First-principles data

According to DD-PBE0 on HSE06 geometries, vanadium incorporated on the Si sublattice in alpha-quartz silica (charge 0, spin 1/2, about C2 symmetry, nucleus: O with 1 Si at 1.61 Å and 1 V at 1.77 Å, 1.77 Å from the atom with the most spin, mean of 2 alike) has a ¹⁷O isotropic hyperfine coupling constant of 4.62 MHz, a ¹⁷O dipolar hyperfine coupling T (A∥ = a$_{iso}$ + 2T) of -6.18 MHz, an electric quadrupole interaction constant eQV_zz/h of O-17 of -3.75 MHz and a site spin magnetisation (Voronoi-cell integration) of 0.018 electrons. At the RPBE ΔSCF on r2SCAN+rVV10 geometries level, a surface Ir atom (bonded to 9 Ir, and to Si of the adsorbate; 1.2 Å below the adsorbate-free surface's top heavy atom) beside intact adsorbed SiF2 on Ir(111), with a quarter layer of O in fcc hollows (2×2) (coverage 0.98 per nm²) (remark: its lab check passed, but had no case like this; a bond of the surface opens) shows an Ir 4f7/2 core-level binding energy relative to E$_{F}$ (calibrated against one experimental peak) of 60.28 eV and a binding energy offset of the iridium 4f7/2 photoemission peak from the substrate's own peak of -0.53 eV. According to harmonic transition-state theory on rev-vdW-DF2, the bond scission of adsorbed CH$_{3}$C(CH$_{2}$)O that gives CH$_{3}$C(CH)O* and H* on molybdenum (110) (remark: this method missed its lab check on barriers) has a log₁₀ of the forward rate constant k$_{f}$ (s⁻¹) at 200 °C of 9.6, a log₁₀ of the forward rate constant k$_{f}$ (s⁻¹) at 300 °C of 10.2, a log₁₀ of the forward rate constant k$_{f}$ (s⁻¹) at 400 °C of 10.7 and a log10(k$_{rev}$/s⁻¹) at 300 °C, per site at unit coverages of 5.3. At the LAK on r2SCAN geometries level, an O atom (neighbours Zn at 1.98 Å (which has 3 O), Zn at 2.09 Å (5 O), In at 2.20 Å (6 O), In at 2.23 Å (5 O); 2.45 Å from the defect) at an O vacancy (charge 0; the missing O was bonded to 3 In and 1 Zn; nearest metals In at 1.7 Å, Zn at 1.8 Å, In at 2.2 Å, In at 3.0 Å and In at 3.3 Å) in In-Zn-O in the amorphous phase (In:Zn at. ratio 2:1) (remark: such values missed their lab check; a learned potential made the glass; it may ionize in a larger cell; the sign means little, as η is near 1) shows a ¹⁷O NMR quadrupolar coupling parameter C_Q of 3.31 MHz and a quadrupolar asymmetry parameter η$_{Q}$ of 0.95. According to r2SCAN + Boltzmann transport, Pmmn Cu3Al(100) with one adsorbed F atom per cell (92 Å² surface cell, with the a axis shorter than b) (remark: this method missed its lab check on pure metals) has a 1 - p (0 for a specular surface) of 0.247, a resistivity increase due to surface scattering times film thickness, per surface, for thick films, averaged over the direction of current flow of 4.13 μΩ cm nm, a (ρ − ρ$_{bulk}$)·d per surface of a thick film, current parallel to [001] of 3.93 μΩ cm nm, a (ρ − ρ$_{bulk}$)·d per surface of a thick film, current parallel to [010] of 4.33 μΩ cm nm, a per-defect diffuse scattering cross section of 13.0 Å² and an increase in ρt over the clean surface, normalized to 1 defect per nm² of 2.18 μΩ cm nm. At the r2SCAN+rVV10 + transition-state theory with a kT/h prefactor level, a-HfO$_{2}$/a-SiO$_{2}$ interface with a nearby oxygen vacancy (5.5 Å into the amorphous HfO2 from interface 1, total charge 0, reaction: the O vacancy + H2 → 2 H on its cations) (remark: one path at one site in one model; not checked against measurements) shows a base-10 logarithm of the reverse rate constant (s⁻¹) including zero-point energy at 125 °C of -15.0 and a base-10 logarithm of the reverse rate constant (s⁻¹) including zero-point energy at 400 °C of -3.4. At the PBEsol on HSE06 geometries level, a F–Cu defect pair (F$_\text{O}$–Cu$_\text{Zn}$) in wurtzite zinc oxide in P6$_{3}$mc (charge +1, spin 1/2, about Cs symmetry, nucleus: Zn with 4 O at 1.96 to 2.00 Å, 3.1 Å from the atom with the most spin, mean of 2 alike) shows a ⁶⁷Zn electric quadrupole coupling e²qQ/h of 4.59 MHz and a site spin magnetisation (Voronoi-cell integration) of 0.004 electrons. At the PBEsol level, Sb-doped wurtzite GaN with Sb on 33.3% of cation sites (σ = 0, single SQS configuration, Ga$_{32}$Sb$_{16}$N$_{48}$) (remark: the same calculation in r2SCAN+rVV10 missed its lab check) shows an ordinary component of the high-frequency dielectric tensor, E ⊥ c of 9.65 and a high-frequency dielectric constant parallel to the c axis of 11.19. According to ωB97M-V/C-PCM//B3LYP-D4, the reaction of Si(NH$_{2}$)$_{2}$(OH)-NH$_{2}$ (SiN cluster model) with liquid water to break the Si-N bond (associative reaction in pure water with 3 more waters included explicitly) (remark: this method missed its lab check) has a Gibbs free energy of the reactant complex relative to the separated reactants at 25 °C of 15.7 kJ/mol, a Gibbs free energy of the first transition state (Si-O bond formation and 2 H transfers) relative to the separated reactants at 25 °C of 70.1 kJ/mol, a relative Gibbs energy of the intermediate adduct (25 °C, separated reactants taken as zero) of -1.5 kJ/mol, a Gibbs energy at 25 °C of the second transition state, where the silicon–nitrogen bond breaks, referenced to infinitely separated reactants of 0.1 kJ/mol and a G$_{rel}$ of the product complex (25 °C, reference: infinitely separated reactants) of -48.2 kJ/mol. At the transition-state theory on r2SCAN+rVV10 level, the reaction Hf(NMe2)4 → Hf(NMe2)3* + NMe2* (Hf(NMe2)4 = tetrakis(dimethylamido)hafnium) at a full inhibitor layer of pyridine (bound by pyridine → C5H4N* + H*; 3.8 per nm²), less one molecule per cell, on pristine C54-TiSi$_{2}$(001) (1.57 nm² supercell, gas pressure 10 Pa) (remark: not checked against measurements; an unconfirmed saddle; the inhibitors move aside, over an unknown barrier; the slab has a lower form; with estimated vibrations) shows a log10 of the prefactor of the reaction from the adsorbed state in s⁻¹ at 250 °C of 8.1 and a log k (base 10, k in s⁻¹) for the surface reaction from the adsorbed state at 250 °C of -19.9. According to one-shot HSE06 on r2SCAN+rVV10 orbitals and geometries, a (0001) slab in vacuum with 6 cation layers cleaved from bulk wurtzite GaN (space group P6_3mc) (OH⁻/H⁺ adsorbed on the positive/negative polar surface, 3 of each per 2×2 supercell of area 35 Å²) (remark: not checked against measurements; sensitive to the arrangement of H; the k-mesh can miss a band edge) has an ionization potential E$_{vac}$ − E$_{VBM}$ at the positively polarized surface of 7.49 eV, an IP (P⁻ surface) of 4.79 eV, a χ (P⁺ surface) of 4.33 eV, an electron affinity (negative polarization face) of 1.62 eV and a calculated band gap (counting any surface states) of 3.2 eV. According to PBEsol ΔSCF on r2SCAN+rVV10 geometries, a C atom (in C2H3O; bonded to 3 H and C) of reacted acetic acid (split into C2H3O (on N and Si) and OH (on Si)) on β-Si$_{3}$N$_{4}$ (0001) surface without adsorbates (surface coverage 0.67 nm⁻²) (remark: not checked against measurements; the surface is metastable, as it has a lower form; other products may be lower) has a C 1s binding energy shift relative to C bonded to 3 H and C in gas-phase AcOH of -0.39 eV. According to PBEsol, rutile-structured TiO$_{2}$ with 1 barium substituted for titanium and 1 missing oxygen atom per 16 formula units (lowest-energy configuration found, relaxed to zero stress, space group P1, parent rutile axes with a ≤ b) (remark: the same calculation in r2SCAN+rVV10 missed its lab check; the rutile cell is partly reconstructed; the rutile cell can't hold a distortion that may lower it; the cell is polar, so this may be a frozen ferroelectric's response; undoped rutile TiO2 comes out much too soft) has a soft-mode frequency along the a axis of 220 cm-1, a b-axis soft-mode frequency of 186 cm-1, a soft-mode frequency (E ∥ c) of 198 cm-1, a soft-mode dielectric strength normalised to the sum over all polar phonons (E ∥ a) of 0.10, a ratio of the soft-mode dielectric strength to the ionic permittivity along b of 0.10 and a soft-mode fraction of the ionic dielectric tensor component ε$_{ion}$,cc of 0.10. At the PBEsol on r2SCAN+rVV10 geometries level, perovskite SrTiO$_{3}$:Mg (1 Mg_Sr per 4 f.u.) (stress-free, space group Pm, pseudocubic axes a ≤ b ≤ c) (remark: not checked against measurements) shows a mean Z*$_{aa}$(Ti) of 6.69 e, a mean titanium dynamical effective charge along the b axis of 6.42 e, a site-averaged BEC of Ti along c of 5.15 e, a mean Z*$_{aa}$(O) of -3.03 e, a mean oxygen dynamical effective charge along the b axis of -2.95 e and a site-averaged BEC of O along c of -2.57 e. At the PBEsol level, chlorine atoms randomly occupying ruthenium lattice sites in RuAl (ruthenium aluminide) in Pm-3m (Ru-site fraction 6%, overall site fraction 2.8/100) shows a DOS at E$_{F}$ of 0.73 states/(eV atom). At the B2GP-PLYP-D3(BJ)//ωB97X-D3(BJ) level, the gas-phase dissociation SiMe(OH) → Si(OH) + CH3 (remark: not checked against measurements) shows a D_0 of 3.07 eV. According to DD-RSH-CAM, Al incorporated on the In sublattice (Al$_\text{In}$) in wurtzite indium nitride (remark: this method missed its lab check) has an only stable charge state of 0.00 e. At the HSE06 level, an adatom of Mo on free-standing monolayer MoS2 (2H) under 2% biaxial tension (remark: the same atoms are lower as another defect; such sites, shapes and spins missed their lab check) shows a net spin magnetic moment (q = +1) of 5 μB and a net spin magnetic moment (q = -1) of 1 μB. At the B2GP-PLYP-D3(BJ)//ωB97X-D3(BJ) level, gaseous SiH(NHMe) (name: hydrido(methylamido)silicon) (remark: not checked against measurements; more diffuse functions might bind the anion more; the ion is at best metastable) shows an adiabatic electron affinity of -0.08 eV and a vertical detachment energy of the anion of 0.14 eV. According to r2SCAN+SOC + Boltzmann transport with a constant mean free path, CuSe (copper(II) selenide) in Cmcm (crystal structure from r²SCAN, cell edges a, b, c in order of increasing length) (remark: the same calculation in r2SCAN missed its lab check; a component's sign depends on the scattering that is assumed; so anisotropic that a polycrystal's value can lie far from the mean) has a normal Hall coefficient at 295 K (low field along a, negative for n-type conduction) of 1.24 ×10⁻¹⁰ m³/C, a 295 K ordinary Hall coeff. (low field, B along b, − for electrons, + for holes) of 8.19 ×10⁻¹⁰ m³/C, a normal Hall coefficient at 295 K in a weak magnetic field parallel to c (negative for n-type conduction) of 7.68 ×10⁻¹⁰ m³/C and a direction-averaged initial slope dρ_H/dB of the ordinary Hall resistivity at 295 K (negative if electron-like) of 5.70 ×10⁻¹⁰ m³/C. At the ωB97M-V/SMD//B3LYP-D4 level, the aqueous cleavage of the Ge-Si bond of GeH2(SiH3)-SiH3 (a cluster model of SiGe) by OH⁻ with N(CH3)4⁺ (3 further explicit waters, etchant at 1 mol/L, its parts already together, direct path with no adduct) (remark: this method missed its lab check; ωB97M-V's barriers for Ge and SiGe are far above those from measured etch rates) shows a ΔG‡(25 °C, largest rise from reactants or any earlier minimum) of 115.1 kJ/mol and a decadic logarithm of the Eyring–Polanyi rate per bond in s⁻¹ at 25 °C with the pre-formed etchant complex at 1 mol dm⁻³ of -7.4. According to r2SCAN+rVV10, the etch step (*Si)SiH2F + H2O(g) → *SiH + SiH2F(OH)(g) (H2O breaking the last Si-Si back bond) on H-covered Si(111) with one adatom bound to each topmost Si (simulation box with 1.15 nm² in-plane area) has a Δμ$_{⊥}$ per cell (initial surface → TS, outward positive) of 0.29 e Å, a transition-state Hirshfeld charge of the reacting oxygen atom of -0.14 e, a transition-state Hirshfeld charge of the reacting hydrogen atom of 0.09 e and a change in perpendicular dipole moment per cell from the starting surface to the end of the step (positive towards the vacuum, any evolved gas removed) of 0.07 e Å. At the ωB97M-V//ωB97X-D3(BJ) level, the gas-phase dissociative electron attachment e⁻ + c-C3F6O → C2F3O⁻ (SMILES F[C]1OC1(F)F) + CF3 (parent molecule: hexafluoropropylene oxide) (remark: not checked against measurements) shows a 0 K thermochemical limit for the reaction of 1.84 eV. At the ωB97M-V//ωB97X-D3(BJ) level, dissociative ionization of gaseous InF$_{3}$ into InF$_{2}$ + F⁺ + 2 e⁻ by electron impact (remark: not checked against measurements) shows a 0 K thermochemical limit for the reaction of 21.78 eV.